Calculated properties

Q: What does optB88-vdW//rev-vdW-DF2 give for Rh(acac)(CO)2* → Rh(acac)(CO)* + CO* on Rh(211) (O precoverage 7.9 nm⁻²) (1.78 nm² cell, acac: acetylacetonate) (remark: the same calculation in rev-vdW-DF2 missed its lab check on clean surfaces' barriers)?
A: The TS energy vs. gas-phase reactant is -0.79 eV.

Q: What does optB88-vdW//rev-vdW-DF2 give for the reaction Ir(MeCp)(chd)* → Ir(cyclo[CH2CHCHCHCHCH])(MeCp)* + H* on Ir(211) precovered with 7.7 NH per nm² (1.82 nm² cell, chd: 1,3-cyclohexadiene) (remark: the same calculation in rev-vdW-DF2 missed its lab check on clean surfaces' barriers; the barrier may be far too high, as the path may not begin at the reactant's lowest pose; the barrier may be too low, as DFT didn't follow the whole path; DFT didn't follow the whole path)?
A: The TS energy vs. gas-phase reactant is -0.26 eV.